Computed values

* Ba6IrO2 (C2/m, #12): rev-vdW-DF2 D(E) averaged from about 0.4 eV below to about 0.4 eV above EF 0.613 states/eV per atom
* AgSn2Sb (R-3m), Bi substituting for Sn, 1 in 14: HSE D(E) averaged from about 0.4 eV below to about 0.4 eV above EF 0.381 states/eV per atom
* HfVS2Te2 (P2/m, #10), Sb at the Te position, substituted fraction x = 1/8: HSE06+D3(BJ) D(E) averaged from about 0.4 eV below to about 0.4 eV above EF 0.281 states/eV per atom, spin polarisation near the Fermi level 28.52 %, net spin magnetization integrated over the cell 6.188 μB, highest spin magnetic moment among all atomic sites 1.742 μB
* SrMg2PtGe (I4mm, #107): r²SCAN-L D(E) averaged from about 0.4 eV below to about 0.4 eV above EF 0.435 states/eV per atom
* Rh2CuAl (P4/mmm, #123), neutral antisite Cu on the Rh sublattice, 32-site supercell: r²SCAN+SOC D(E) averaged from about 0.4 eV below to about 0.4 eV above EF 0.744 states/eV per atom
* K3Ta2PbO9 (P-3m1): r²SCAN-L D(E) averaged from about 0.4 eV below to about 0.4 eV above EF 0.469 states/eV per atom
* Zr5Ti5Ge6 (Amm2, #38): HSE D(E) averaged from about 0.4 eV below to about 0.4 eV above EF 0.402 states/eV per atom
* Ga7Al7O13F (R3, #146): TM D(E) averaged from about 0.4 eV below to about 0.4 eV above EF 0.101 states/eV per atom
* Ir3Rh15Al16Ga2 (C2/m), close pair: r²SCAN D(E) averaged from about 0.4 eV below to about 0.4 eV above EF 0.331 states/eV per atom, binding energy Eb of the defect pair (negative for attraction) 0.000 eV
* SrNi2Sb2 (P4/nmm, #129), neutral vacant Ni site (4-fold site), 30-site supercell: r²SCAN D(E) averaged from about 0.4 eV below to about 0.4 eV above EF 0.566 states/eV per atom
* Ti3AlCN MAX phase (P-3m1, #164), neutral antisite Ti on the Al sublattice, 48-site supercell: optPBE-vdW D(E) averaged from about 0.4 eV below to about 0.4 eV above EF 0.485 states/eV per atom
* TaMoS4 (R3m, #160): HSE06+D3(BJ) D(E) averaged from about 0.4 eV below to about 0.4 eV above EF 0.288 states/eV per atom
* IrNi3Ge2 (Pmc21), Ga substituting for Ge (next to 4 Ir and 5 Ni), 1 in 8: BEEF-vdW D(E) averaged from about 0.4 eV below to about 0.4 eV above EF 0.479 states/eV per atom
* Zr2N (I41/amd, #141): MS1 D(E) averaged from about 0.4 eV below to about 0.4 eV above EF 0.420 states/eV per atom
* TiNbRu2 (P4/mmm, #123), neutral antisite Ti on the Nb sublattice, 32-site supercell: LDA D(E) averaged from about 0.4 eV below to about 0.4 eV above EF 0.756 states/eV per atom
* Sc8C2N2Se3S (C2/m): r²SCAN D(E) averaged from about 0.4 eV below to about 0.4 eV above EF 0.276 states/eV per atom, energy of mixing ΔE_mix (reference states: Sc4CNSe2 and Sc4CNS2, both in space group P2/m) 6.608 meV atom⁻¹
* L12 Ni3Ge, Ru at the Ge position, substituted fraction x = 1/8: r²SCAN D(E) averaged from about 0.4 eV below to about 0.4 eV above EF 0.701 states/eV per atom, spin polarisation near the Fermi level -21.46 %, net spin magnetization integrated over the cell 6.215 μB, highest spin magnetic moment among all atomic sites 1.648 μB
* Y5Rh2Pd (Fmmm, #69), neutral antisite Y on the Rh sublattice, 32-site supercell: GGA-PBEsol (remark: doubtful: it relaxed to a cell whose proportions differ from the given one's by over 8%) D(E) averaged from about 0.4 eV below to about 0.4 eV above EF 1.006 states/eV per atom
* Pd16TaIn15 (Fm-3m): r²SCAN D(E) averaged from about 0.4 eV below to about 0.4 eV above EF 0.404 states/eV per atom
* LaPtGe2 (P21/m, #11), neutral vacant Pt site, 32-site supercell: HSE D(E) averaged from about 0.4 eV below to about 0.4 eV above EF 0.333 states/eV per atom
* MgRu6As4 (P-6m2, #187), neutral antisite Mg on the Ru sublattice (4-fold site), 33-site supercell: HSE D(E) averaged from about 0.4 eV below to about 0.4 eV above EF 0.356 states/eV per atom
* Ba2Rh3PdSb4 (P-4m2, #115), neutral antisite Sb on the Rh sublattice (5-fold site), 30-site supercell: HISS D(E) averaged from about 0.4 eV below to about 0.4 eV above EF 0.402 states/eV per atom
* SrCaSi4 (P-3m1), Na substituting for Ca, 1 in 4: WC D(E) averaged from about 0.4 eV below to about 0.4 eV above EF 0.204 states/eV per atom
* Hf2Zr4Si3 (Amm2, #38): LDA D(E) averaged from about 0.4 eV below to about 0.4 eV above EF 0.735 states/eV per atom, energy of mixing ΔE_mix (reference states: Hf2Si and Zr2Si, both in space group P-62m) -24.39 meV atom⁻¹